{"formula": "Si solute at the fcc Cu Σ3 (111)[11̄0] STGB (coherent twin)", "case": "1.51 solute atoms per nm²", "xc": "r2SCAN", "remark": "this method missed its lab check; the solute's site lies off the boundary plane", "strongest-binding-site segregation energy, relative to the most stable site in bulk Cu (negative if bound) [eV]": -0.02}